Calculated properties

monteponite (cadmium oxide), neutral Cd vacancy (VCd), 32-atom host supercell, Cd-rich regime
functional: PET-OMat-S (machine-learned potential)
E_f: 3.50 eV

YSc4N5 (R-3m), neutral H interstitial, 30-atom cell, from the pure elements
functional: PBE
remark: doubtful: it includes the strain energy of another functional's geometry
E_f: 0.89 eV